{"compound": "hexagonal lanthanum(III) oxide", "system": "+0.75% uniaxial strain parallel to [1-100]", "method": "DFT-PBEsol", "strain-induced change in total energy [meV per atom]": 0.233, "uniaxial stress (tension positive) [GPa]": 0.685}
{"compound": "ordered CoGe0.5Si0.5", "space_group": "No. 4", "system": "uniaxial strain ∥ [001]: -1.5%, transverse dimensions constant", "method": "PET-OMat-S (machine-learned potential)", "strain-induced change in total energy [meV per atom]": 2.464, "uniaxial stress (tension positive) [GPa]": -4.641}
{"compound": "α-cristobalite silicon dioxide", "system": "uniaxial strain ∥ [110]: +2%, transverse dimensions constant", "method": "DFT-PBEsol", "strain-induced change in total energy [meV per atom]": 0.995, "uniaxial stress (tension positive) [GPa]": 1.237}
{"compound": "ordered In0.4Ga0.2Al0.4P", "space_group": "No. 160", "system": "+3.6% uniaxial strain parallel to [1-100]", "method": "SevenNet-l3i5 (machine-learned potential)", "strain-induced change in total energy [meV per atom]": 8.857, "uniaxial stress (tension positive) [GPa]": 3.536}
{"compound": "Pb2SSe", "space_group": "P2/m", "system": "+2% biaxial strain in the (010) plane", "method": "PET-MAD-S 1.6 (machine-learned potential)", "strain-induced change in total energy [meV per atom]": 6.034, "mean in-plane stress (negative in compression) [GPa]": 1.657}
{"compound": "ordered InTe0.25Se0.5S0.25", "space_group": "No. 42", "system": "(001) plane strained biaxially by -3%", "method": "DFT (LDA)", "strain-induced change in total energy [meV per atom]": 11.94, "mean in-plane stress (negative in compression) [GPa]": -2.550}
{"compound": "Os3LaSi2", "space_group": "No. 191", "system": "-1% uniaxial strain parallel to [11-20]", "method": "PET-OMat-S (machine-learned potential)", "strain-induced change in total energy [meV per atom]": 0.729, "uniaxial stress (tension positive) [GPa]": -1.442}
{"compound": "ZnSn2O3", "system": "free-standing 2D crystal, biaxially strained in plane by +4%", "method": "vdW-DF-C09", "remark": "doubtful: it relaxed to a cell whose proportions differ from the given one's by over 8%", "strain-induced change in total energy [meV per atom]": 22.28, "average in-plane stress (tensile positive) [N/m]": 2.280}
{"compound": "NiRb2Te2", "space_group": "No. 71", "system": "+2% uniaxial strain parallel to [010]", "method": "AM05", "strain-induced change in total energy [meV per atom]": 1.080, "uniaxial stress (tension positive) [GPa]": 0.521}
{"compound": "ordered Sn0.25Ge0.75Te", "space_group": "No. 12", "system": "-1.6% uniaxial strain parallel to [001]", "method": "DFT-PBEsol", "strain-induced change in total energy [meV per atom]": 1.689, "uniaxial stress (tension positive) [GPa]": -1.159}
{"compound": "W2Mo2SeS7", "space_group": "Cm", "system": "+3% biaxial strain in the (100) plane", "method": "PBE+D3(BJ)", "strain-induced change in total energy [meV per atom]": 25.68, "mean in-plane stress (negative in compression) [GPa]": 7.617}
{"compound": "ordered CoGe0.25Si0.75", "space_group": "No. 146", "system": "(0001) plane strained biaxially by +0.5%", "method": "DFT-PBEsol", "strain-induced change in total energy [meV per atom]": 0.684, "mean in-plane stress (negative in compression) [GPa]": 2.048}